CoNiBr4, sheet; DFT (PBEsol); maximum local spin moment 2.427 Bohr magnetons
PbFe2TiO6 (space group R3, No. 146); DFT (PBEsol); maximum local spin moment 3.635 Bohr magnetons
YVCo3B (space group P6/mmm, No. 191); DFT (PBE); maximum local spin moment 0.000 Bohr magnetons
MgFe3Ge2O8 (space group C2/m, No. 12); DFT (r2SCAN); maximum local spin moment 3.620 Bohr magnetons
LuMn6Pb6 (space group P6/mmm); DFT (PBE); maximum local spin moment 3.270 Bohr magnetons
Ge2MoCrSe6, sheet; DFT (PBEsol) (remark: not the ground state); maximum local spin moment 2.749 Bohr magnetons
Co7Zn5BC2 (space group Pmma, No. 51); DFT (PBE); maximum local spin moment 0.330 Bohr magnetons
MgNiTi2O6 (space group R3), at 5 GPa; vdW-DF-C09; maximum local spin moment 1.488 Bohr magnetons
CaLaNi2O5 (space group P4/mmm, No. 123); PBE+U; maximum local spin moment 1.550 Bohr magnetons
HfTi2TaO8 (space group Pmmm, No. 47); DFT (PBE); maximum local spin moment 0.258 Bohr magnetons
NiO (space group R-3m); DFT-LDA; maximum local spin moment 1.119 Bohr magnetons [experiment: ordered moment 1.8 μB (NaCl type, rhombohedrally distorted, for Ni)]
LaFeS3 (space group R3m, No. 160), at 1.5 gigapascals; DFT (PBE); maximum local spin moment 2.498 Bohr magnetons
ScNiSb (space group F-43m, No. 216), in the LuNiSb lattice; DFT (PBEsol); maximum local spin moment 0.000 Bohr magnetons
Pb3Mn2Ge4O14 (space group P321); PBE+U; maximum local spin moment 3.820 Bohr magnetons
Sc4MnGa3 (space group I4/mcm, No. 140); DFT (PBE); maximum local spin moment 3.230 Bohr magnetons
Cs2LaV2O7 (space group P-1, No. 2); DFT (r2SCAN); maximum local spin moment 0.930 Bohr magnetons
VPt2Pd (space group P21/m); DFT (PBE); maximum local spin moment 0.630 Bohr magnetons
NiO8Cl2, 2D form, under an in-plane biaxial strain of +1%; PBEsol+U; maximum local spin moment 1.726 Bohr magnetons; strain energy 0.603 meV/atom; mean in-plane 2D stress (positive = tensile) 0.513 N/m
Sr2BiCrO5 (space group Ima2, No. 46); DFT (r2SCAN); maximum local spin moment 2.870 Bohr magnetons
PbV3O8 (space group Cmmm, No. 65); hybrid DFT (HSE06); maximum local spin moment 0.818 Bohr magnetons
K2MnF4 (space group I4/mmm); DFT-LDA; maximum local spin moment 3.972 Bohr magnetons [experiment: ordered moment 4.54 μB (K2NiF4 type, single crystal, for Mn, 4.2 K, neutron scattering)]
RbKMnF4 (space group I4mm, No. 107), (100)-plane biaxial strain: +3%; PBEsol+U; maximum local spin moment 4.685 Bohr magnetons
Sr2Co2VF12 (space group P-1, No. 2); DFT (r2SCAN); maximum local spin moment 2.790 Bohr magnetons
rhombohedral BiFeO3 (space group R3c), +1% biaxial strain in the (0001) plane; DFT (PBE); maximum local spin moment 3.711 Bohr magnetons; strain energy 2.066 meV/atom; average in-plane stress (tensile positive) 2.756 GPa [experiment: unstrained BiFeO3 (R3c): ordered moment 3.75 μB (for Fe)]
NbWCo4 (space group F-43m, No. 216), +3% [001] uniaxial strain; DFT (PBEsol) (remark: doubtful); maximum local spin moment 0.219 Bohr magnetons
Fe2CoB (space group I-4, No. 82); DFT (PBE); maximum local spin moment 2.270 Bohr magnetons
HfVO4 (space group P-4m2), at 3 GPa; vdW-DF-C09; maximum local spin moment 1.028 Bohr magnetons
CdCu3SnSiO8 (space group R3m, No. 160); DFT (PBE); maximum local spin moment 0.595 Bohr magnetons
Cr2OSI2 (space group Pmm2, No. 25); TPSS; maximum local spin moment 3.003 Bohr magnetons
SrTlVF6 (space group P-31c, No. 163); DFT (r2SCAN); maximum local spin moment 1.890 Bohr magnetons
CaVS3 (space group P4mm, No. 99), alternating spin-up and spin-down (001) planes; DFT-LDA; maximum local spin moment 1.105 Bohr magnetons
Na8Mn5O10 (space group Cm); PBE+U; maximum local spin moment 3.520 Bohr magnetons